1. Li₄NH (I4₁/a), (100) plane strained biaxially by +1%: revPBE+D3(BJ) hole mass (harmonic mean over directions) 2.286 m_e
2. Hf₂ZrSe₄Te₂ (C2/m), (100) plane strained biaxially by +4.5%: PBE+D3(BJ) (remark: doubtful) density of states within about 0.2 eV of the Fermi level 0.096 states/eV per atom
3. CoPtCuNi (P4mm): SCAN (remark: doubtful: it includes the strain energy of another functional's geometry) formation energy -0.02 eV/atom
4. Ni₅Cu₃Al₄ (P3m1), at 20 GPa: GGA-PBEsol change in volume -8.954 %
5. RhCuAl₂ (P4/mmm): GGA-PBE bulk modulus 149 GPa
6. Si₆CGe₅ (P3m1), at 6 GPa: GGA-PBE change in volume -6.238 %
7. Sc₂InGa₂N₅ (R3̄m): PET-MAD-S 1.6 (machine-learned potential) volume 10.8 Å³/atom
8. ScAlO₃ (R3c), (0001) plane strained biaxially by -0.8%: optB86b-vdW calculated smallest direct gap 4.917 eV